{"formula": "Li6Zr4S11", "sg": "P-1", "xc": "DD-r²SCANH with spin-orbit coupling", "excess of the least direct gap over the band gap by DD-r2SCANH [eV]": 0.36}
{"formula": "Cs2SnP2", "sg": "C2/c", "xc": "DD-r²SCANH with spin-orbit coupling", "excess of the least direct gap over the band gap by DD-r2SCANH [eV]": 0.33}
{"formula": "KAu(IO3)4", "sg": "C2", "xc": "DD-r²SCANH with spin-orbit coupling", "excess of the least direct gap over the band gap by DD-r2SCANH [eV]": 0.04}
{"formula": "CsNbMoO6", "sg": "Cc", "xc": "DD-r²SCANH with spin-orbit coupling", "excess of the least direct gap over the band gap by DD-r2SCANH [eV]": 0.11}
{"formula": "monoclinic zirconium oxide", "sg": "P21/c", "xc": "DD-r²SCANH with spin-orbit coupling", "excess of the least direct gap over the band gap by DD-r2SCANH [eV]": 0.05}
{"formula": "silver tetrathiophosphate", "sg": "I-42m", "xc": "DD-r²SCANH with spin-orbit coupling", "excess of the least direct gap over the band gap by DD-r2SCANH [eV]": 0.31}
{"formula": "calcium fluoride hydride", "sg": "F-43m", "xc": "DD-r²SCANH", "excess of the least direct gap over the band gap by DD-r2SCANH [eV]": 0.45}
{"formula": "BaScO2(OH)", "sg": "Pmc21", "xc": "DD-r²SCANH with spin-orbit coupling", "excess of the least direct gap over the band gap by DD-r2SCANH [eV]": 0.25}